Calculated properties

* MgPSe3 [R-3], sheet, 3 layers: r2SCAN+rVV10 calculated smallest direct gap 2.468 eV
* TiSi₂C₃(11-20) slab [P3m1, #156], 6.3 Å thick: LDA calculated smallest direct gap 0.809 eV
* CaSe₂O₅(001) slab [C2/c, #15], 5.4 Å thick: PBEsol calculated smallest direct gap 3.759 eV
* Sr₂SiO₄(010) slab [Fddd, #70], 12.7 Å thick: r2SCAN+D3(BJ)-ATM calculated smallest direct gap 2.968 eV
* SrCa4S5 [C2/m], (010) surface, 8.1 Å film: HISS calculated smallest direct gap 3.648 eV
* FrAsSe₃ [P2₁, #4]: HSE06 calculated smallest direct gap 2.229 eV
* RbNbAsO₅Cl(100) slab [P4/nmm, #129], 10.0 Å thick: HSE03 calculated smallest direct gap 4.341 eV
* BaCdS₂ [Pnma, #62]: r2SCAN calculated smallest direct gap 2.171 eV
* Rb2LiAlF6 [P-3m1], (11-20) surface, 5.9 Å film: r2SCAN+SOC calculated smallest direct gap 6.622 eV
* Ca₂Cu₂AsSb(11-20) slab [P-6m2, #187], 8.6 Å thick: HSE06 calculated smallest direct gap 1.242 eV
* TlI₃ [Pnma, #62]: PBEsol calculated smallest direct gap 1.558 eV
* Mg2Cd3STe4 [Cm], (010) surface, 9.0 Å film: vdW-DF2 calculated smallest direct gap 1.646 eV